Crystal, Space group, System, Theory, Remark, Result
RhFe2Ti, F-43m, "(110) face, 6.2 Å thick film", SCAN+rVV10, doubtful, density of states within about 0.2 eV of the Fermi level 0.610 states/eV per atom; spin polarisation near the Fermi level -52.32 %; largest spin moment on one atom 3.126 μB
NiO2F, C2221, "(110) face, 4.0 Å thick film", PBEsol+DMFT, -, largest lasting moment of a d shell in the paramagnet 1.336 μB; largest instantaneous moment of a d shell 1.612 μB
Fe2La2SiGe3, Pm, -, DFT (PBEsol), -, computed band gap 0.0 eV
MoGa3, P42/mnm, "neutral Ga-on-Mo antisite, 32-atom cell, Ga-rich", DFT (PBEsol), -, formation energy 0.7 eV
ZnHgBe2Te4, P3m1, "(11-20) face, 6.3 Å thick film", hybrid DFT (HSE06), -, surface energy 0.2 J/m2
B-type Lu2O3, -, "(100) face, 11.2 Å thick film", DFT (PBEsol), -, surface energy 1.3 J/m2
NbSeBr3, P2/c, "neutral interstitial Nb, 40-site supercell", HSE06+D3(BJ), -, computed widest gap near the Fermi level 0.955 eV; computed gap between filled and empty levels 0.955 eV; net spin moment of the cell 1 μB; largest spin moment on one atom 1.170 μB
Au3Mg5, I4/mcm, -, DFT (LDA), doubtful: it includes the strain energy of another functional's geometry, formation energy -0.6 eV/atom